Computed values

- Li8GeO6 [R-3, No. 148], (0001) biaxial strain, ε∥ = +1.6%, ε⊥ = 0: GLLB-SC (remark: doubtful) orientationally averaged effective hole mass (harmonic average) 1.630 m_0
- CsCl-type CsI [Pm-3m], at 2 GPa: SCAN orientationally averaged effective hole mass (harmonic average) 0.826 m_0